Within r2SCAN+rVV10, a 4-atom Ta cluster on monolayer h-BN (lowest form found, unreacted with the surface) (remark: this method missed its lab check) is found to have an Eb = [n E_adatom/slab − E_cluster/slab − (n − 1) E_slab]/n of 3.73 eV, an adatom detachment energy (one atom, final state an isolated adatom) of 4.48 eV, a formation energy per metal atom (reference: bulk metal) of 3.78 eV, an energy released per atom on forming the adsorbed cluster from free gas-phase atoms (positive if exothermic) of 4.53 eV and an E_frag (2 + 2 atoms, fragments adsorbed) of 6.53 eV.